First-principles data

RPBE//r2SCAN+rVV10 run on Si0.5Ge0.5(100)-(2×1) with one H per dimer atom, after Cl substitution of 3.3 H per nm², removal of one surface atom as SiCl(g), lateral cell area of 1.23 nm² (remark: not checked against measurements; an upper bound; one random arrangement of the alloy) finished: removal energy (at the easiest site found, with any ligands taken from the surface) = 4.53 eV
r2SCAN+rVV10 run on initially bare Al(100), after adsorbing 3.1 Cl per nm², removal of one surface atom as AlCl3(g), 1.27 nm² cell (remark: not checked against measurements; a rebuilt layer, which a real surface needn't reach; an upper bound) finished: removal energy (at the easiest site found, with any ligands taken from the surface) = 1.66 eV
r2SCAN+rVV10 run on initially bare RuAl(110), after adsorbing 16.0 N per nm², removal of one surface atom as Ru(g), 1.00 nm² cell (remark: not checked against measurements; a rebuilt layer, which a real surface needn't reach; an upper bound; r2SCAN+rVV10's magnetism here may be an artefact) finished: removal energy (at the easiest site found, with any ligands taken from the surface) = 7.16 eV
rev-vdW-DF2//r2SCAN+rVV10 run on rearranged form of bare C54-TiSi2(001), after adsorbing 5.1 H per nm², removal of one surface atom as SiH4(g), lateral cell area of 1.57 nm² (remark: not checked against measurements; an upper bound) finished: removal energy (at the easiest site found, with any ligands taken from the surface) = 1.55 eV
rev-vdW-DF2//r2SCAN+rVV10 run on Cl/Ag(111) with 10.4 Cl atoms nm⁻² adsorbed on the originally clean surface, removal of one surface atom as AgCl(g), lateral cell area of 0.86 nm² (remark: not checked against measurements; a rebuilt layer, which a real surface needn't reach; an upper bound) finished: removal energy (at the easiest site found, with any ligands taken from the surface) = 1.89 eV
RPBE//r2SCAN+rVV10 run on silicon (100) surface, initially bare with p(2×2) buckled dimers, after adsorption of 3.4 × 10¹⁴ HBr molecules/cm², removal of one surface atom as SiBr(g), lateral cell area of 1.18 nm² (remark: not checked against measurements; an upper bound) finished: removal energy (at the easiest site found, with any ligands taken from the surface) = 5.29 eV
r2SCAN+rVV10 run on Cl/W(110) with 10.6 Cl atoms nm⁻² adsorbed on the originally clean surface, removal of one surface atom as WCl4(g), lateral cell area of 0.85 nm² (remark: not checked against measurements; an upper bound) finished: removal energy (at the easiest site found, with any ligands taken from the surface) = 6.69 eV
rev-vdW-DF2//r2SCAN+rVV10 run on Br/Mo(110) with 14.3 Br atoms nm⁻² adsorbed on the originally clean surface, removal of one surface atom as MoBr3(g), lateral cell area of 0.84 nm² (remark: not checked against measurements; a rebuilt layer, which a real surface needn't reach; an upper bound) finished: removal energy (at the easiest site found, with any ligands taken from the surface) = 1.37 eV
HSE06//r2SCAN+rVV10 run on surface of amorphous InGaZnO4, initially clean, on which O atoms at an areal density of 6.0 nm⁻² have each been replaced with 2 Br, removal of one surface atom as ZnBr2(g), lateral cell area of 1.16 nm² (remark: not checked against measurements; a rebuilt layer, which a real surface needn't reach; an upper bound; one patch of a glass that a learned potential made) finished: removal energy (at the easiest site found, with any ligands taken from the surface) = 1.93 eV
rev-vdW-DF2//r2SCAN+rVV10 run on clean p(2×2)-reconstructed Ge(100) surface with asymmetric (buckled) dimers after uptake of 1.6 H atoms/nm², removal of one surface atom as GeH(g), lateral cell area of 1.28 nm² (remark: not checked against measurements; an upper bound) finished: removal energy (at the easiest site found, with any ligands taken from the surface) = 4.56 eV
r2SCAN+rVV10 run on O/Pt(111) with 15.0 O atoms nm⁻² adsorbed on the originally clean surface, removal of one surface atom as PtO2(g), lateral cell area of 0.80 nm² (remark: not checked against measurements; a rebuilt layer, which a real surface needn't reach; an upper bound) finished: removal energy (at the easiest site found, with any ligands taken from the surface) = 4.69 eV
r2SCAN+rVV10 run on initially bare Cu(111), after adsorbing 9.1 Br per nm², removal of one surface atom as CuBr(g), 0.66 nm² cell (remark: not checked against measurements; a rebuilt layer, which a real surface needn't reach; an upper bound) finished: removal energy (at the easiest site found, with any ligands taken from the surface) = 2.01 eV
RPBE//r2SCAN+rVV10 run on hydroxyl-terminated m-HfO2 (-111), 2.3 terminal plus 2.3 bridging OH per nm², at a HCl coverage of 6.1 per nm², removal of one surface atom as HfCl4(g), lateral cell area of 1.31 nm² (remark: not checked against measurements; an upper bound) finished: removal energy (at the easiest site found, with any ligands taken from the surface) = 2.40 eV
RPBE//r2SCAN+rVV10 run on 4H-SiC(0001), with one H on each top Si atom, after adsorbing 8.1 H per nm², removal of one surface atom as CH4(g), lateral cell area of 0.98 nm² (remark: not checked against measurements; a rebuilt layer, which a real surface needn't reach; an upper bound; on the hexagonally stacked one of this polytype's two terraces) finished: removal energy (at the easiest site found, with any ligands taken from the surface) = 2.46 eV
HSE06//r2SCAN+rVV10 run on initially bare InP(110), after adsorbing 10.9 Cl per nm², removal of one surface atom as PCl3(g), 1.47 nm² cell (remark: not checked against measurements; a rebuilt layer, which a real surface needn't reach; an upper bound) finished: removal energy (at the easiest site found, with any ligands taken from the surface) = 1.65 eV
HSE06//r2SCAN+rVV10 run on H adsorbed on clean diamond C(100)-2×1 with unbuckled dimers, 23.7 atoms/nm², removal of one surface atom as CH4(g), lateral cell area of 1.01 nm² (remark: not checked against measurements; a rebuilt layer, which a real surface needn't reach; an upper bound; r2SCAN+rVV10's magnetism here may be an artefact) finished: removal energy (at the easiest site found, with any ligands taken from the surface) = 2.92 eV